Computed values

At the rev-vdW-DF2 level, the reaction Ni(iPr-dad)2* → Ni(iPr-dad)* + iPr-dad* on Ni/Si-terminated NiSi(111) precovered with 2.6 H per nm² (1.54 nm² cell, iPr-dad: 1,4-diisopropyl-1,4-diazabutadiene) (remark: this method missed its lab check on clean surfaces' barriers; the layer rearranges into a higher form than its reference, and a lower one may exist; the clean surface's value is doubtful; DFT didn't follow the whole path; the saddle is mainly another motion than the bond's breaking; it binds differently on the clean surface) shows a ΔΔE_TS (covered − clean, each vs. gas phase) of 1.15 eV.
According to r2SCAN+rVV10//rev-vdW-DF2, AlCl3(ad) → AlCl2(ad) + Cl(ad) on Al/Ni-terminated NiAl(110) precovered with CO at 8.5 × 10¹⁴ cm⁻² (A = 0.94 nm²) (remark: the same calculation in rev-vdW-DF2 missed its lab check on clean surfaces' barriers; the barrier may be too high, as the path starts above the reactants' lowest state; the saddle has no imaginary mode on a rigid slab; it binds differently on the clean surface) has a ΔΔE_TS (covered − clean, each vs. gas phase) of 1.26 eV.